1. Sn2SSe3 in P-3m1, P-3m1 order with 12% unlike pairs: LDA volume per atom 23.8 Å3/atom
2. InGaSSe in P3m1, +2.4% biaxial strain in the (0001) plane: MACE-MPA-0+D3(BJ) (machine-learned potential) volume per atom 27.0 Å3/atom